Calculated properties

When Cd1 Ga3 Ni4 Pb1 (space group P4/nmm, #129) is calculated with DFT (PBEsol), the enthalpy of formation is -0.3 eV/atom.